{"compound": "TiCo4Ni", "space_group": "#216", "method": "PBEsol", "density of states within about 0.4 eV of the Fermi level [states/eV per atom]": 1.363, "spin polarisation near the Fermi level [%]": -60.57, "largest spin moment on one atom [μB]": 1.356}